DFT results

[PBE0-D3(BJ)//ωB97X-D3(BJ)] dissociative attachment reaction e⁻ + [NbCl5]2(g) → NbCl5⁻(g) + NbCl5(g) (remark: not checked against measurements): thermodynamic threshold (T = 0 K) = -2.58 eV
[transition-state theory on ωB97M-V//r2SCAN+rVV10] amorphous SiO2 with 4.1 OH per 100 Å² of surface, bis(ethylcyclopentadienyl)ruthenium adsorbed on a full inhibitor layer of butyltrihydroxysilane (bound by Si(nBu)(OH)3 + H* → SiC4H11O2* + H2O; 2.8 per nm²), cell footprint 1.45 nm² (remark: not checked against measurements; one patch of a glass that a learned potential made; the slab has a lower form; with estimated vibrations): Arrhenius activation energy of molecular desorption at 250 °C = 0.93 eV, log10 k_des (k_des in s⁻¹) for desorption of the intact molecule at 150 °C = 7.1, log10 k_des (k_des in s⁻¹) for desorption of the intact molecule at 250 °C = 9.3, log10 k_des (k_des in s⁻¹) for desorption of the intact molecule at 350 °C = 10.7